Relaxed structures from a DFT study of interstitial O in Ga3AlP4 (P-43m)

They can include metastable forms and reference structures, such as a clean host or a free molecule. Learned potentials proposed many of the starting structures, and made any amorphous part.

A periodic cell (Al6Ga18OP24), relaxed in DD-RSH-CAM with forces of up to 0.53 eV/Å left:
49
Lattice="-5.4595 -5.4595 5.4595 -5.4595 5.4595 5.4595 -5.4595 0 -10.9189" pbc="T T T"
P -6.828 -1.348 -9.518
P -6.859 1.346 -6.809
Ga -8.213 -2.758 -5.454
Al -5.496 -0.014 -5.445
Ga -8.273 2.668 -5.45
P -9.597 -4.128 -4.118
P -6.837 -1.382 -4.077
P -9.62 1.324 -4.071
P -4.138 1.354 -4.089
Ga -10.971 -2.781 -2.767
Ga -8.232 -0.018 -2.718
Ga -2.753 0.037 -2.709
Ga -10.955 2.699 -2.695
Ga -5.512 2.707 -2.73
Ga -5.453 -2.593 -2.579
P -12.441 1.33 -1.474
P -6.862 -4.083 -1.387
P -9.609 -1.431 -1.411
P -6.876 1.365 -1.331
P -9.585 4.077 -1.326
P -4.093 -1.248 -1.246
Al -11.205 -0.204 -0.224
Ga -8.242 -2.746 0
Al -0.043 -0.009 -0.005
Al -5.512 0.057 0.07
Ga -8.094 2.855 0.052
O -10.396 1.026 0.61
P -12.386 -1.441 1.369
P -6.878 -1.358 1.366
P -4.131 1.385 1.407
P -6.762 4.201 1.407
P -9.365 1.647 1.612
Ga -5.5 -2.712 2.736
Ga -13.703 -0.016 2.724
Ga -8.181 -0.003 2.796
Ga -2.768 -0.008 2.751
Ga -5.485 2.746 2.764
P -6.849 -4.076 4.113
P -9.613 -1.363 4.091
P -4.132 -1.368 4.119
P -6.833 1.378 4.145
P -4.131 4.095 4.113
Al -10.938 0.055 5.424
Ga -8.246 -2.731 5.458
Al -5.503 -0.021 5.482
Ga -8.19 2.767 5.496
P -6.882 -1.379 6.817
P -9.619 1.41 6.777
Ga -8.318 -0.012 8.105

A periodic cell (Al6Ga18OP24, charge -1, net moment 1 μB), relaxed in DD-RSH-CAM with forces of up to 0.42 eV/Å left:
49
Lattice="-5.4595 -5.4595 5.4595 -5.4595 5.4595 5.4595 -5.4595 0 -10.9189" pbc="T T T"
P -9.505 -1.408 -6.752
P -6.831 1.36 -6.844
Al -10.898 -0.031 -5.452
Al -5.451 0.024 -5.477
Ga -8.208 2.678 -5.461
Ga -8.008 -2.856 -5.312
P -9.644 -4.076 -4.081
P -6.856 -1.199 -4.066
P -9.588 1.359 -4.086
P -4.099 1.365 -4.09
Ga -10.904 2.792 -2.752
Ga -10.915 -2.664 -2.673
Ga -2.766 -0.02 -2.72
Ga -5.471 2.684 -2.704
Ga -8.272 0.022 -2.644
P -12.291 1.377 -1.509
P -15.013 -1.355 -1.353
P -4.159 -1.404 -1.4
P -9.533 4.171 -1.403
P -6.838 1.36 -1.316
P -6.862 -4.066 -1.236
P -9.692 -1.24 -1.234
Ga -8.264 -2.65 0.02
Al -5.471 -0.022 0.004
Ga -8.188 2.804 -0.025
Al -11.153 0.247 0.238
P -1.384 -1.332 1.335
O -12.176 1.372 1.313
P -12.3 -1.489 1.376
P -6.819 -1.364 1.391
P -9.409 1.372 1.377
P -4.111 1.355 1.366
P -6.817 4.113 1.384
Ga -13.508 0.13 2.608
Ga -11.096 2.603 2.58
Ga -2.757 -0.023 2.748
Ga -5.463 2.729 2.745
Ga -5.432 -2.703 2.771
Ga -8.145 -0.005 2.785
P -6.842 -4.093 4.079
P -9.58 -1.353 4.105
P -6.802 1.366 4.143
Al -5.484 -5.441 5.444
Ga -8.221 2.747 5.442
Ga -8.208 -2.738 5.455
Al -10.93 0.016 5.487
P -6.836 -1.374 6.809
P -9.576 1.38 6.817
Ga -8.212 -0.003 8.144

A periodic cell (Al6Ga18OP24, charge -2), relaxed in DD-RSH-CAM with forces of up to 0.38 eV/Å left:
49
Lattice="-5.4595 -5.4595 5.4595 -5.4595 5.4595 5.4595 -5.4595 0 -10.9189" pbc="T T T"
P -6.83 1.357 -6.837
P -9.5 -1.415 -6.747
Al -10.893 -0.027 -5.464
Al -5.446 0.008 -5.48
Ga -8.21 2.67 -5.456
Ga -8.01 -2.901 -5.287
P -9.692 -4.068 -4.079
P -6.849 -1.219 -4.072
P -9.586 1.353 -4.08
P -4.091 1.361 -4.097
Ga -10.93 -2.655 -2.663
Ga -2.774 -0.027 -2.705
Ga -5.464 2.672 -2.708
Ga -10.897 2.797 -2.748
Ga -8.258 0.008 -2.646
P -12.291 1.386 -1.518
P -4.179 -1.412 -1.416
P -9.511 4.171 -1.407
P -15.01 -1.338 -1.339
P -6.821 1.353 -1.315
P -6.852 -4.066 -1.235
P -9.696 -1.231 -1.226
Ga -8.257 -2.649 0.013
Al -5.439 -0.026 0
Al -0.049 0.027 -0.007
Ga -8.175 2.792 -0.021
Al -11.179 0.274 0.267
P -1.388 -1.339 1.347
O -12.237 1.328 1.32
P -12.298 -1.508 1.378
P -6.806 -1.364 1.384
P -9.396 1.385 1.383
P -4.11 1.366 1.375
P -6.81 4.114 1.392
Ga -11.098 2.557 2.547
Ga -13.496 0.162 2.569
Ga -5.432 -2.694 2.766
Ga -8.13 0.011 2.761
Ga -2.766 -0.024 2.758
Ga -5.458 2.74 2.758
P -6.847 -4.083 4.069
P -9.576 -1.343 4.093
P -6.805 1.378 4.153
Ga -8.231 2.776 5.437
Ga -8.21 -2.729 5.453
Al -10.93 0.019 5.49
P -6.837 -1.365 6.804
P -9.573 1.388 6.814
Ga -8.208 0.009 8.139

A periodic cell (Al6Ga18OP24, charge -1, net moment 1 μB), relaxed in DD-RSH-CAM with forces of up to 0.25 eV/Å left:
49
Lattice="-5.4595 -5.4595 5.4595 -5.4595 5.4595 5.4595 -5.4595 0 -10.9189" pbc="T T T"
P -9.549 -1.379 -6.791
P -6.831 1.371 -6.839
Al -10.917 -5.425 -5.451
Ga -8.22 2.692 -5.462
Ga -8.096 -2.757 -5.428
Al -10.921 -0.015 -5.449
Al -5.492 0.032 -5.439
P -9.548 -4.08 -4.08
P -6.887 -1.237 -4.06
P -9.602 1.366 -4.087
P -4.116 1.37 -4.075
Ga -10.955 2.759 -2.757
Ga -10.902 -2.693 -2.7
Ga -8.273 0.035 -2.659
Ga -2.772 -0.013 -2.702
Ga -5.495 2.704 -2.715
P -12.327 1.357 -1.486
P -4.168 -1.389 -1.391
P -9.606 4.12 -1.352
P -6.883 -4.078 -1.272
P -9.664 -1.276 -1.262
P -6.841 1.367 -1.322
Ga -8.257 -2.678 0.028
Al -5.469 -0.013 0.007
Ga -8.183 2.793 -0.013
Al -11.082 0.169 0.155
P -1.385 -1.324 1.34
O -11.734 1.396 1.267
P -12.332 -1.449 1.376
P -6.825 -1.364 1.385
P -9.384 1.371 1.401
P -4.124 1.363 1.374
P -6.826 4.121 1.39
Ga -11.068 2.645 2.635
Ga -5.458 -2.722 2.747
Ga -13.623 0.002 2.735
Ga -2.755 -0.003 2.741
Ga -5.477 2.734 2.747
Ga -8.156 -0.037 2.805
P -6.837 -4.096 4.095
P -9.602 -1.363 4.121
P -6.82 1.371 4.14
Ga -8.225 2.767 5.442
Ga -8.213 -2.741 5.46
Al -10.951 0.029 5.483
P -6.833 -1.382 6.808
P -9.578 1.381 6.806
Ga -8.224 -0.01 8.132
P -9.568 -1.35 9.563

A periodic cell (Al6Ga18OP24, charge +2), relaxed in DD-RSH-CAM with forces of up to 0.21 eV/Å left:
49
Lattice="-5.4595 -5.4595 5.4595 -5.4595 5.4595 5.4595 -5.4595 0 -10.9189" pbc="T T T"
P -6.898 1.319 -6.785
Ga -7.985 -2.519 -5.626
Al -5.384 0.057 -5.484
Ga -8.223 2.764 -5.431
O -10.461 -4.172 -4.154
P -8.898 -4.087 -4.101
P -6.7 -1.307 -4.105
P -9.547 1.348 -4.1
Ga -8.151 -0.003 -2.768
Ga -10.882 2.74 -2.761
Ga -11.206 -2.662 -2.674
Ga -2.73 -0.03 -2.743
Ga -5.4 2.675 -2.72
P -9.505 -1.478 -1.486
P -4.093 -1.359 -1.357
P -12.206 1.329 -1.383
P -6.808 1.344 -1.373
P -9.538 4.092 -1.368
P -15.058 -1.236 -1.221
Al -10.833 -0.056 -0.052
Ga -8.143 -2.753 -0.011
Al -5.454 0.01 0.011
Ga -8.149 2.715 0.001
Al -0.237 0.057 0.075
P -9.5 -4.099 1.346
P -12.169 -1.429 1.316
P -6.814 -1.359 1.347
P -9.509 1.323 1.32
P -1.434 -1.399 1.415
P -4.131 1.401 1.399
P -6.805 4.098 1.366
Ga -5.495 -2.748 2.719
Ga -8.167 -0.012 2.728
Ga -2.814 -0.009 2.733
Ga -10.838 2.71 2.694
Ga -5.472 2.784 2.8
Ga -13.403 -0.19 2.876
P -6.892 -4.069 4.081
P -9.565 -1.352 4.084
P -4.168 -1.368 4.114
P -12.18 1.38 4.114
P -6.827 1.365 4.11
Ga -8.256 -2.723 5.452
Al -10.88 -0.021 5.489
Al -5.482 0.024 5.482
Ga -8.215 2.709 5.454
P -6.914 -1.31 6.798
P -9.568 1.372 6.843
Ga -8.243 0.04 8.237

A periodic cell (Al6Ga18OP24, charge +1, net moment 1 μB), relaxed in DD-RSH-CAM with forces of up to 0.24 eV/Å left:
49
Lattice="-5.4595 -5.4595 5.4595 -5.4595 5.4595 5.4595 -5.4595 0 -10.9189" pbc="T T T"
Ga -8.127 0.013 -8.191
P -6.778 1.464 -6.908
P -9.518 -1.327 -6.815
Al -5.238 0.238 -5.652
Ga -8.351 -2.855 -5.482
Al -10.893 0.04 -5.48
Ga -8.136 2.745 -5.47
O -6.435 -0.566 -4.735
P -9.613 -4.176 -4.056
P -9.525 1.384 -4.107
P -12.263 4.086 -4.096
P -7.041 -1.66 -3.836
Ga -10.92 -2.656 -2.806
Ga -13.628 0.023 -2.723
Ga -2.667 0.006 -2.731
Ga -10.894 2.763 -2.725
Ga -8.328 0.112 -2.563
P -14.976 -1.352 -1.355
P -6.756 1.369 -1.367
P -9.477 4.09 -1.381
P -9.571 -1.398 -1.306
P -4.036 -1.332 -1.341
P -12.25 1.397 -1.34
Ga -8.087 -2.687 0.032
Al -10.911 0.042 0.036
Al -5.397 0.025 0.013
Ga -8.131 2.747 0.018
P -9.447 -4.036 1.375
P -12.24 -1.36 1.361
P -6.76 -1.308 1.371
P -9.513 1.379 1.367
P -4.04 1.377 1.369
P -6.766 4.089 1.381
Ga -10.866 -2.71 2.716
Ga -5.425 -2.702 2.736
Ga -13.588 0.002 2.724
Ga -8.148 0.014 2.748
Ga -5.402 2.731 2.737
Ga -10.817 2.661 2.868
P -6.779 -4.078 4.099
P -9.521 -1.351 4.098
P -6.789 1.394 4.092
P -12.247 1.326 4.152
Al -5.468 5.425 5.446
Ga -8.153 -2.715 5.457
Al -10.867 -0.019 5.494
Ga -8.16 2.726 5.471
P -6.802 -1.291 6.783
P -9.535 1.382 6.835

A periodic cell (Al6Ga18OP24, charge -1, atomic moments summing to 0.7 μB), relaxed in r2SCAN with forces of up to 0.17 eV/Å left:
49
Lattice="-5.4595 -5.4595 5.4595 -5.4595 5.4595 5.4595 -5.4595 0 -10.9189" pbc="T T T"
P -9.552 -1.377 -6.798
P -6.836 1.375 -6.835
Al -10.915 -5.425 -5.452
Ga -8.219 2.695 -5.455
Ga -8.1 -2.761 -5.43
Al -10.923 -0.015 -5.444
Al -5.495 0.024 -5.439
P -9.553 -4.07 -4.076
P -6.894 -1.245 -4.058
P -9.606 1.378 -4.085
P -4.12 1.368 -4.071
Ga -10.963 2.76 -2.756
Ga -10.91 -2.69 -2.698
Ga -8.271 0.044 -2.67
Ga -2.769 -0.006 -2.702
Ga -5.494 2.706 -2.716
P -12.329 1.356 -1.489
P -4.158 -1.377 -1.379
P -9.6 4.109 -1.353
P -6.893 -4.075 -1.281
P -9.648 -1.281 -1.273
P -6.845 1.373 -1.331
Ga -8.259 -2.687 0.033
Al -5.479 -0.006 0.014
Ga -8.177 2.79 -0.012
Al -11.075 0.165 0.15
P -1.389 -1.326 1.337
O -11.718 1.399 1.264
P -12.334 -1.45 1.38
P -6.827 -1.375 1.391
P -9.37 1.373 1.408
P -4.117 1.362 1.38
P -6.83 4.122 1.392
Ga -11.061 2.651 2.641
Ga -5.456 -2.731 2.747
Ga -13.629 0.003 2.728
Ga -2.749 -0.004 2.743
Ga -5.48 2.732 2.742
Ga -8.146 -0.037 2.804
P -6.84 -4.092 4.096
P -9.593 -1.363 4.114
P -6.82 1.374 4.139
P -4.109 4.1 4.099
Ga -8.225 2.762 5.447
Ga -8.214 -2.742 5.462
Al -10.956 0.029 5.474
P -6.844 -1.382 6.811
P -9.579 1.374 6.804
Ga -8.226 -0.009 8.135
